Simulation summary

Crystal  Symmetry  System  Functional  Remark  Result
Hf₆CoSe₂  P-62m  [1-100] axis strained uniaxially by +0.8%  rVV10  -  cell volume per atom 19.3 Å3/atom
TiPtS₂Se₂  P-3m1  -  hybrid DFT (HSE06)  -  theoretical electronic band gap 0.33 eV
Sr₂CrTaO₆  P4/mbm  FM  DFT (r2SCAN)  -  ΔEf -3.14 eV per atom
Hf₂Sn  I4/mcm  -  SCAN  doubtful: it includes the strain energy of another functional's geometry  ΔEf -0.33 eV per atom